1. adsorbate-free Co(0001), surface Co atom (bonded to 9 Co, and to N of the adsorbate; 0.1 Å above the adsorbate-free surface's top heavy atom; one of 3 alike) beside the adsorbed product of the step NMe2* → NMe* + CH3* (earlier: NMe2 is adsorbed alone), coverage 1.19 per nm²: r2SCAN on r2SCAN+rVV10 geometries (remark: the product may have lower forms) ground-state Bader charge of Co 0.19 e, final-state Bader charge of Co, including the core-hole charge 0.05 e, Co atomic spin moment (ground state) 1.80 μ_B, local spin magnetic moment on Co in the core-hole state 0.44 μ_B